{"compound": "intermetallic LiBa₂Ca₃", "space_group": "P6₃/mmc, hexagonal", "method": "r²SCAN", "average volume per atom [Å³ per atom]": 49.0}